DFT results

monoclinic Tl₂CaThSe₄ (P2/m) by r2SCAN+rVV10 -> absolute value of eQV_zz/h at the thorium nucleus 997 MHz, frequency of the uppermost Th NQR line 265 MHz
Ba2Ta2TeO10 (Pbca) by r²SCAN -> Pugh ratio (K/G) 1.74, longitudinal wave velocity 4.71 km/s, shear-wave speed c_s 2.69 km/s, mean sound speed 2.99 km/s, T_Debye 360 K, amorphous limit of the lattice thermal conductivity 0.92 W/m·K